RPBE predicts that Zn diffusion along the coincidence interface of Cu(111) with bcc Ta(110) (matched at 14:10 surface cells, rotated by 10.2°, Ta strained by 3.1% and -2.7%) (remark: the same calculation in r2SCAN missed its lab check; an idealized interface) has a ΔE_sub of Zn relative to the most stable Zn state there of 0.00 eV and a substitutional zinc–copper vacancy pair energy relative to the most stable zinc state there of 0.52 eV. DFT (r2SCAN) gives boundary diffusion of Zn in fcc Ir along the Σ11 (113)[1-10] symmetric tilt boundary (remark: this method missed its lab check) a ΔE_sub of Zn relative to the most stable Zn state there of 0.00 eV and a substitutional zinc–iridium vacancy pair energy relative to the most stable zinc state there of 1.24 eV.